Calculated properties

## ferroelectric lithium niobate, Ni(Nb)
r²SCAN results
remark: this charge state isn't settled
nearest-neighbour Ni–O distance, charge state +2: 1.81 Å
off-center distance of the Ni dopant, charge state +2: 0.48 Å
nearest-neighbour Ni–O distance, charge state +1: 1.83 Å
off-center distance of the Ni dopant, charge state +1: 0.37 Å
nearest-neighbour Ni–O distance, charge state -2: 1.90 Å
off-center distance of the Ni dopant, charge state -2: 0.12 Å

## diamond-cubic Ge [Fd-3m], Mo on Ge's site, in its lowest form at each charge
HSE06 results
relaxation volume ΔV_rel of the 0 charge state: 4.8 Å^3
biaxial strain coefficient of the formation energy, (001) plane, tensile strain positive, charge state q = 0: -28 meV/%
strain derivative of the defect formation energy under uniaxial tension along [110], charge state 0: -14 meV/%

## clean Ir(111), Ru atom (bonded to 6 C, and to 4 Ir of the surface) of intact adsorbed RuCp2, coverage 0.98 per nm²
r²SCAN ΔSCF on r²SCAN+rVV10 geometries results
remark: not checked against measurements; partly dissociated, with a bond stretched by over 18%; at best metastable, as a reacted form is lower; less sure for a transition metal in a compound
core-level Ru 3d5/2 binding-energy shift (relative to Ru bonded to 10 C in gaseous RuCp2, after adding the adsorbate-free surface's work function): -0.27 eV
initial-state part of the Ru 3d5/2 shift (relative to Ru bonded to 10 C in gaseous RuCp2, after adding the adsorbate-free surface's work function): 2.81 eV
final-state (screening) part of the Ru 3d5/2 shift (relative to Ru bonded to 10 C in gaseous RuCp2, after adding the adsorbate-free surface's work function): -3.08 eV

## W-doped Zn₂SnO₄ (P₄₁₂₂), 25% W_Sn, 3.1×10²¹ cm⁻³, periodic array of neutral dopants, at the undoped r2SCAN lattice, no spin-orbit coupling
r²SCAN results
remark: not checked against measurements; one dopant per cell can't show mixed charge states; dopant states pin the Fermi level, so the carrier count is an estimate
free electrons per dopant: 0.07

## In-Ga-Zn oxide (amorphous, 3:1:2 metal atomic ratio), O atom (bonded to 2 In and 2 Zn; 3.52 Å from the defect) at an O vacancy holding two H (charge +2; as one H on metal and a hydroxyl; the missing O was bonded to 4 In; nearest metals In at 2.1 Å, In at 2.3 Å, In at 2.3 Å, In at 2.6 Å and Ga at 3.5 Å)
LAK on r²SCAN geometries results
remark: such values missed their lab check; a learned potential made the glass
¹⁷O QCC (C_Q): 1.22 MHz

## reaction of TaHI₄ with H₂ to form TaH₂I₃ and HI in the gas phase
r²SCAN-D4//ωB97X-D3(BJ) results
remark: the same calculation in ωB97M-V missed its lab check on activation energies
activation enthalpy at 298 K relative to the separated reactants on the singlet surface: 130.5 kJ/mol

## unbroken Ge-O bond near the GeO₂-on-Ge(001) interface, 1.4 Å into the amorphous GeO2 from interface 1, total charge 0, reaction: Ge-O + HF → Ge-F + H-O
HSE06 results
remark: one path at one site in one model; may include a change elsewhere in the stack; r2SCAN's zero-point terms may not suit the hybrids; not checked against measurements
ETS − E(site⁰) − E(HF, gas): 0.51 eV

## amorphous In-Zn mixed oxide with a molar In-to-Zn ratio of 1:3, O atom (bonded to 2 In and 2 Zn; 3.40 Å from the defect) at interstitial H (charge -1; as H on metal; nearest metals Zn at 1.6 Å, Zn at 2.4 Å, Zn at 2.4 Å, Zn at 2.7 Å and Zn at 3.2 Å)
r²SCAN results
remark: such values missed their lab check; a learned potential made the glass; usually not the lowest form at this charge; includes a lasting rearrangement of the glass
¹⁷O QCC (C_Q): 2.62 MHz
quadrupolar asymmetry: 0.35

## OH-terminated amorphous SiO₂ (4.1 OH nm⁻²), band of the O-H stretch of OH bonded to Si (one mode per cell) at the reacting site after the step O-H* + O-Ru(EtCp)* → (O)2Ru* + EtCpH (earlier: Ru(EtCp)(dmpd) binds at O-H and loses dmpd as Hdmpd; dmpd = 2,4-dimethylpentadienyl), 1.5 nm² cell
rev-vdW-DF2 results
remark: such values missed their lab check in r2SCAN+rVV10; one small patch, and a learned potential made the glass; the product may have lower forms
harmonic frequency: 3688 1/cm

## hydroxylated α-Al₂O₃(0001) surface with 15.3 bridging OH groups per nm², band of the wag of CH2 bonded to C and Ru (mixed with the bend of OH bonded to two Al; 2 modes per cell) at the reacting site after the step Ru(dmbd)(CO)3 → Ru(dmbd)(CO)2* + CO (dmbd = 2,3-dimethylbutadiene), 1.4 nm² cell
r²SCAN+rVV10 results
remark: such values missed their lab check in r2SCAN+rVV10; the product may have lower forms
ω_harm (intensity-weighted mean): 966 1/cm
harmonic frequency with H replaced by D: 738 1/cm

## β-Si₃N₄(0001) (NH₂: 6.0 nm⁻², NH: 6.0 nm⁻²), band of the free N-H stretch of hydrogen-bonded NH2 bonded to Hf and Si (the lower in wavenumber of 2 such; one mode per cell) at the reacting site after the step N-HfCl(NH2)2* + NH3 → N-Hf(NH2)3* + HCl (earlier: HfCl4 binds at N-H and loses Cl as HCl, then NH3 replaces the grafted group's Cl with NH2, releasing HCl (twice)), 1.5 nm² cell
r²SCAN+rVV10 results
remark: such values missed their lab check in r2SCAN+rVV10; the product may have lower forms
harmonic frequency: 3474 1/cm
harmonic frequency with H replaced by D: 2542 1/cm

## SiO2 on the polar faces of Al0.25Ga0.75N, added O atom (bonded to 2 Al at 1.81 to 1.82 Å and 1 Ga at 1.94 Å; 1.0 Å into the Al0.25Ga0.75N from the interface at the N face (000-1) of Al0.25Ga0.75N) at an N dangling bond (backed by two Al and one Ga) with O in place of the N (charge 0; 1.0 Å into the Al0.25Ga0.75N from the interface at the N face (000-1) of Al0.25Ga0.75N) in a stack
r²SCAN ΔSCF on HSE06 geometries results
remark: atoms' shifts narrowly missed their lab check; one small model of the interface; includes this model's interface dipole
EB − ⟨EB⟩ for O 1s (average taken inside the amorphous SiO₂ without the defect): -0.12 eV

## dissociation of adsorbed SiH₃N(CH₃)₂ into adsorbed N(CH₃)₂ and SiH₃ on Co/Si-terminated CoSi(100) with 0.6 1,4-diisopropyl-1,4-diazabutadiene (iPr-dad) per nm² already adsorbed, 1.56 nm² cell, iPr-dad: 1,4-diisopropyl-1,4-diazabutadiene
harmonic transition-state theory on rev-vdW-DF2 results
remark: this method missed its lab check on clean surfaces' barriers; it may split as it lands; only an estimate, as no saddle converged; may be too fast, as any rise to the separated fragments isn't counted
log10 of the forward rate constant in s⁻¹ at 200 °C: 1.8
log10 of the forward rate constant in s⁻¹ at 300 °C: 3.9
log10 of the forward rate constant in s⁻¹ at 400 °C: 5.3

## interstitial H near the interface of amorphous Al2O3 on bixbyite In2O3(001), 7.3 Å into the bixbyite In2O3 from interface 1, bonded to 1 O at charge +1, bonded to 2 In at charge -1, Fermi level at the VBM of bixbyite In2O3, against H2 molecules
HSE06 results
remark: one site in one model; its depth differs with its charge; not checked against measurements
E^f (q = +1): -2.72 eV

## gaseous NiCl2(tmeda), name: dichloro(tetramethylethylenediamine)nickel
G0W0@ωB97X-D3(BJ)//ωB97X-D3(BJ) results
remark: not checked against measurements
binding energy of the occupied level numbered 7 from the HOMO, degenerate sets counted once: 10.2 eV
binding energy of the occupied level numbered 8 from the HOMO, degenerate sets counted once: 10.4 eV
binding energy of the occupied level numbered 9 from the HOMO, degenerate sets counted once: 10.4 eV
binding energy of the occupied level numbered 10 from the HOMO, degenerate sets counted once: 10.9 eV
binding energy of the occupied level numbered 11 from the HOMO, degenerate sets counted once: 10.9 eV
binding energy of the occupied level numbered 12 from the HOMO, degenerate sets counted once: 11.2 eV

## alpha-quartz germanium dioxide, Ti(Ge), charge +1, spin 1/2, about C1 symmetry, nucleus: Ti with 4 O at 1.76 to 1.99 Å, part of the defect, 1.99 Å from the atom with the most spin
HSE06 results
remark: not checked against measurements; a lower, rearranged state exists
nuclear quadrupole coupling constant CQ of ⁴⁷Ti: 60.8 MHz
η_EFG: 0.33

## amorphous In-Ga-Zn oxide (In:Ga:Zn = 2:1:3), In atom (bonded to 6 O at 2.09 to 2.47 Å), defect-free, quenched sample 6
HSE06 on r²SCAN geometries results
remark: such values missed their lab check, which had only other elements; a learned potential made the glass; the sign means little, as η is near 1
¹¹⁵In quadrupole coupling C_Q (eQV_zz/h): 130 MHz

## 4H-silicon carbide, As(Si)–Sc(Si) complex, 4H polytype, charge +1, spin 1/2, on the hexagonal site of Si and the quasi-cubic site of Si, about Cs symmetry, nucleus: C with 4 Si at 1.87 to 1.90 Å, 2.79 Å from the atom with the most spin, mean of 2 alike
r²SCAN on HSE06 geometries results
spin density integrated over the atom's Voronoi cell: 0.068 electrons

## the aqueous equilibrium [VO(H2O)5]²⁺ + C2H3O2⁻ ⇌ [VO(C2H3O2)(H2O)4]⁺ + H2O, ligand, in any protonation state: acetate
r²SCAN-D4/SMD//B3LYP-D4 with no outer waters results
remark: the same calculation in ωB97M-V/SMD missed its lab check; the method's mean absolute error on like measurements is 10.1 log units
log10 K_assoc at T = 25 °C: 14.0

## wurtzite aluminum nitride [No. 186], Be(Al)–V(N) complex, charge +1, spin 1/2, about Cs symmetry, nucleus: N with 4 Al at 1.83 to 1.93 Å, 3.13 Å from the atom with the most spin, mean of 2 alike
HSE06 results
l = 1 component of the spin population in the atom's PAW sphere: 0.017 electrons

## reaction Cu(acac)2(g) → Cu(s) + 3/2 Hacac(g) + 1/2 CH2CO(g) + 1/2 C2H2(g) + 1/2 CO(g), Hacac: acetylacetone (enol), acac: acetylacetonate
r²SCAN+rVV10//rev-vdW-DF2 results
remark: this method missed its lab check, putting depositions too far uphill
ΔE_elec of reaction: 2.09 eV
reaction free energy ΔG(T = 200 °C, pi = 1 bar for each gas): 0.34 eV
reaction free energy ΔG(T = 300 °C, pi = 1 bar for each gas): 0.02 eV
reaction free energy ΔG(T = 400 °C, pi = 1 bar for each gas): -0.30 eV

## wurtzite AlN with Si on 6.25% of the cation sites and compensating vacancies on 2.08% of the cation sites, (0001) film at +1% biaxial strain, one quasi-random Al44Si3N48 cell, uniform polarization reversal through the layered hexagonal structure
HSE06 on r²SCAN+rVV10 geometries results
remark: not checked against measurements
transition-state energy for polarization switching, relative to the initial polar state: 335.1 meV per formula unit

## Si3N4 on Si(001), N atom (bonded to 3 Si at 1.72 to 1.94 Å; 2.5 Å from the defect's centre; 0.8 Å into the amorphous Si3N4 from the interface) at interstitial H (charge -1; 1.0 Å into the Si from the interface) in a stack
PBEsol ΔSCF on HSE06 geometries results
remark: atoms' shifts narrowly missed their lab check; one small model of the interface
EB − ⟨EB⟩ for N 1s (average taken inside the amorphous Si₃N₄ without the defect): -1.30 eV
nitrogen 1s chemical shift excluding final-state screening, referred to the average photoemission line inside the amorphous Si₃N₄ film without the defect: -0.57 eV
core-hole screening part of the nitrogen 1s XPS peak shift from the mean position inside the defect-free amorphous Si₃N₄ layer: -0.73 eV

## bare Pt(111), band of the Mo-Cl stretch of Cl bonded to Mo (one mode per cell) at the reacting site after the step MoO2Cl2 → MoO2Cl* + Cl*, 1.1 nm² cell
r²SCAN+rVV10 results
remark: such values missed their lab check in r2SCAN+rVV10; the product may have lower forms
harmonic frequency: 413 1/cm

## reaction Mo(PhEt)2* → Mo(PhEt)* + PhEt* on Mo(110) precovered with 4.6 H per nm², 1.75 nm² cell, PhEt: ethylbenzene
optB88-vdW//rev-vdW-DF2 results
remark: the same calculation in rev-vdW-DF2 missed its lab check on clean surfaces' barriers; the path may rise further; only an estimate, as no saddle converged
reaction barrier measured from the adsorbed reactant: 1.26 eV

## tetragonal (P42/nmc) ZrO2 with Ba on 6.25% of the cation sites and Nb on 12.5% of the cation sites, stress-free, one quasi-random Zr26Nb4Ba2O64 cell
PBEsol results
remark: not checked against measurements; the tetragonal cell is distorted, and is tetragonal only on average
calculated energy band gap (counting any defect levels): 2.97 eV

## C on N's site with added H near the interface of Al2O3 on GaN(0001), 4.1 Å into the GaN from interface 1, the Ga face, (0001), of GaN against Al2O3
r²SCAN results
remark: one site in one model; not checked against measurements
defect passivation energy with a reservoir of H₂ molecules and a mid-gap Fermi level in GaN (negative for an exothermic reaction): -0.06 eV

## In-Ga-Zn oxide (amorphous, 10:1:1 metal atomic ratio), O atom (bonded to 3 In; 2.86 Å from the defect) at interstitial H (charge -1; as H on metal; nearest metals Zn at 1.9 Å, Ga at 2.0 Å, In at 2.1 Å, In at 3.1 Å and In at 3.1 Å)
r²SCAN results
remark: such values missed their lab check; a learned potential made the glass; usually not the lowest form at this charge
¹⁷O QCC (C_Q): 5.42 MHz
quadrupolar asymmetry: 0.23

## oxygen vacancy near the SiO₂/Si(110) interface, 0.7 Å into the amorphous SiO2 from interface 1, total charge 0, reaction: Si-Si + H2 → Si-H + H-Si
HISS results
remark: one path at one site in one model; may include a change elsewhere in the stack; not checked against measurements
initial-state energy relative to the isolated neutral site and gas-phase H₂: 0.31 eV
ETS − E(site⁰) − E(H₂, gas): 1.88 eV
ΔEFS vs. neutral site + H₂(g): -0.87 eV

## wurtzite gallium nitride [No. 186], Os(Ga), charge 0, spin 1/2, about Cs symmetry, nucleus: N with 3 Ga at 1.92 to 1.96 Å and 1 Os at 2.05 Å, 2.05 Å from the atom with the most spin, mean of 2 alike
PBEsol on HSE06 geometries results
a_iso(¹⁴N): 12.0 MHz
¹⁴N anisotropic hyperfine constant b (A∥ = a + 2b): 2.65 MHz
CQ(¹⁴N): 0.78 MHz
spin density integrated over the atom's Voronoi cell: 0.059 electrons

## non-crystalline HfSiO₄, reaction Si-O + CH3OH → Si-OCH3 + H-O of one molecule with one Si-O bond, at the bond with the lowest transition state found
r²SCAN on r²SCAN+rVV10 geometries results
remark: barely checked against measurements; a learned potential made the glass; probably about 0.2 eV too low, to judge by coupled cluster on molecules; the search is unsure in glasses with a metal; the molecule may have easier ways to react; the attacked bond doesn't fully break; includes the molecule's move from another atom, where it may react more easily
ΔE‡ relative to the molecule's lowest minimum beside the bond: 1.42 eV

## Re [P63/mmc], free-standing 1.78 nm thick (0001) film, 8 atomic layers, 300 K, current along [1-100]
PBEsol + non-self-consistent spin-orbit coupling on rescaled r²SCAN geometries results
remark: not checked against measurements
width-normalized ballistic conductance at ΔEF = -0.2 eV: 27.1 G₀/nm
width-normalized ballistic conductance at ΔEF = -0.1 eV: 25.9 G₀/nm
width-normalized ballistic conductance at ΔEF = +0.1 eV: 22.0 G₀/nm
width-normalized ballistic conductance at ΔEF = +0.2 eV: 21.3 G₀/nm